Simulation summary

Within LDA, Pb2SnS3 (Immm) is found to have a lowest zone-center optical phonon frequency (negative if imaginary) of 31.27 cm^-1. GeSiO4 (Cmmm) (-1.2% uniaxial strain along [100]) was studied in PBE, where its lowest zone-center optical phonon frequency (negative if imaginary) equals 181.3 cm^-1 and its mean clamped-ion dielectric constant equals 3.930. alpha-WSi2 was studied in PBEsol, where its lowest zone-center optical phonon frequency (negative if imaginary) equals 262.2 cm^-1. HfSc3N4 (Pm-3m) was studied in PBE, where its lowest zone-center optical phonon frequency (negative if imaginary) equals 191.9 cm^-1. Within PBE, Na4Mg2CS2 (P4/mmm) is found to have a lowest zone-center optical phonon frequency (negative if imaginary) of 81.35 cm^-1. Heusler MnNi2Ge (Fm-3m) was studied in SevenNet-0 (machine-learned potential), where its lowest zone-center optical phonon frequency (negative if imaginary) equals 110.7 cm^-1. Within PBE+D3(BJ), Ga2Al2Se3S (P3m1) is found to have a lowest zone-center optical phonon frequency (negative if imaginary) of 14.39 cm^-1 and a mean clamped-ion dielectric constant of 7.009. Within MACE-MPA-0 (machine-learned potential), In4GaPSb4 (Cm) is found to have a lowest zone-center optical phonon frequency (negative if imaginary) of 40.57 cm^-1.